Simulation summary

HgGa2S2 (P-3m1)
functional: r2SCAN+rVV10
density: 5.85 g/cm3
E_hull (compound itself excluded from the hull): 74 meV atom⁻¹
cohesion energy: 3.14 eV/atom

Mg4VO5 (I4/mmm)
functional: HSE06
calculated min. direct gap: 3.82 eV